DFT results

bilayer of α-In2Se3 (fourfold side down) on α-In2Se3 (fourfold side up) in AcBbA AbBcA stacking, ε<sub>biaxial</sub> = -4%, registry given bottom first, anions in caps by r2SCAN+rVV10 (remark: not checked against measurements; a layer's own planes slip at some shifts, so it may keep its form only by symmetry) => stacking energy relative to AcBbA BcCaB 75.41 meV per unit cell, van der Waals gap (distance between facing atomic planes) 3.858 Å